Simulation summary

Within DFT (r2SCAN), Ca4MgSn3 intermetallic (space group No. 140) is found to have a shear modulus of 19.4 GPa, a Young's modulus (Y) of 50.1 GPa, a Poisson's ratio of 0.29, a crystallographic density D_x of 3.93 g/cm3, a bulk modulus of elasticity of 39.1 GPa and a universal anisotropy factor A_U of 0.50. Within r²SCAN+rVV10, Ga5I4Br (space group No. 79) is found to have a ΔE(VB1–VB2) of 0.50 eV.